DFT results

Q: What does r²SCAN give for Li3Tb3ZrS8 (space group R-3m)?
A: The in-plane (ab) electron effective mass is 0.52 mₑ and the electron m* (∥ c) is 1.1 mₑ.

Q: What does r2SCAN+rVV10 give for MgHgSe2 (space group Pmn21)?
A: The electron mass parallel to the a-axis is 0.11 mₑ, the electron effective mass along the b axis is 0.14 mₑ and the electron m* (∥ c) is 0.15 mₑ.

Task: estimate the r2SCAN+rVV10 result for AmBrCl2 (space group Pm).
Answer: electron effective mass along the b axis 14 mₑ, electron effective mass at 10° from [101] 32 mₑ and electron effective mass at 9° from [10−1] 45 mₑ

Task: estimate the r2SCAN+rVV10 result for CsCaCuBr4 (space group P21/m).
Answer: electron effective mass at 11° from the normal to the ab plane 0.33 mₑ, electron effective mass along the b axis 0.36 mₑ and electron effective mass along a direction 11° from [100] 0.40 mₑ

Q: What does r2SCAN+U give for MnTaO3F (space group P-1)?
A: The electron mass parallel to the a-axis is 1.1 mₑ, the electron effective mass me* (7° off the b-axis) is 7.3 mₑ and the electron effective mass at 7° from the normal to the ab plane is 23 mₑ.

Task: estimate the r2SCAN+rVV10 result for ZnInGaSe4 (space group I-4).
Answer: in-plane (ab) electron effective mass 0.15 mₑ and electron m* (∥ c) 0.18 mₑ

Task: estimate the r2SCAN+rVV10 result for C12H8CoN8 (space group P-1).
Answer: me* at 17° from c 35 mₑ

Q: What does r²SCAN give for CaAuScS3 (space group Cmcm)?
A: The electron mass parallel to the a-axis is 0.70 mₑ, the electron effective mass along the b axis is 0.71 mₑ and the electron m* (∥ c) is 0.76 mₑ.

Task: estimate the r2SCAN+rVV10 result for BaSr3P2Br2 (space group Cm).
Answer: electron effective mass along the b axis 0.45 mₑ, electron effective mass at 8° from [10−1] 0.46 mₑ and electron effective mass at 28° from [101] 0.50 mₑ

Q: What does r2SCAN+rVV10 give for C24H24N10O2Pd (space group P-1)?
A: The electron effective mass at 23° from [110] is 0.99 mₑ, the electron effective mass at 12° from [1−11] is 1.9 mₑ and the electron effective mass at 14° from [10−1] is 3.4 mₑ.

Q: What does r2SCAN+U give for Mn2(AsO4)(OH) (space group Pnnm)?
A: The electron effective mass along the b axis is 0.44 mₑ, the electron m* (∥ c) is 0.46 mₑ and the electron mass parallel to the a-axis is 0.48 mₑ.

Q: What does r²SCAN give for NaLi3(NO3)4 (space group R32)?
A: The in-plane (ab) electron effective mass is 2.8 mₑ and the electron m* (∥ c) is 8.3 mₑ.

Task: estimate the r2SCAN+U result for SrFeRhO6 (space group P312).
Answer: in-plane (ab) electron effective mass 8.5 mₑ

Task: estimate the r2SCAN+rVV10 result for HoSbBr6 (space group C2).
Answer: electron effective mass at 3° from [101] 0.74 mₑ, electron effective mass along the b axis 3.6 mₑ and [10−1]-direction electron mass 4.6 mₑ

Task: estimate the r²SCAN result for Dy3Si2O6Cl5 (space group C2/m).
Answer: electron effective mass along the b axis 0.66 mₑ, electron mass parallel to the a-axis 4.4 mₑ and conduction-band effective mass normal to the (001) plane 12 mₑ

Q: What does r2SCAN+rVV10 give for C6H16O4SSn (space group P-1)?
A: The effective mass of conduction electrons along a direction inclined 12° to the reciprocal lattice vector a* is 0.76 mₑ, the electron effective mass at 17° from [011] is 0.99 mₑ and the electron effective mass at 14° from [01−1] is 1.0 mₑ.